Simulation summary

1. monoclinic HfO2 (P2_1/c, no. 14), (Si(Hf)–Si(Hf)) defect complex, in its lowest form at each charge: DFT-HSE06 (remark: not checked against measurements) ΔE^f (q = 0, hydrostatic, ΔV/V_0 = -1.5%) -57 meV, ΔE^f (q = 0, hydrostatic, ΔV/V_0 = +1.5%) 47 meV, formation enthalpy change of the defect in charge state 0 with +2% equibiaxial strain in the (001) plane 137 meV, formation energy relative to the unstrained crystal at -1% strain under [100] uniaxial stress, defect charge 0 22 meV, formation energy relative to the unstrained crystal at +1% strain under [100] uniaxial stress, defect charge 0 -34 meV